Calculations on interstitial O at the 52.2° Σ75 asymmetric GB in bcc W with (3 -4 0)/(2 -11 10) planes (site ranked 106 of 117 from the most stable by a learned potential, 0.66 solute atoms per nm²) with r2SCAN (remark: not checked against measurements; it moved off that site as it relaxed) yield a segregation energy vs. lowest-energy bulk site in W (E_seg < 0: bound) of -1.15 eV.